DFT results

| compound | symmetry | theory | mean atomic volume [Å³/atom] |
|---|---|---|---|
| LaSTeY | R3m, no. 160 | r2SCAN+rVV10 | 27 |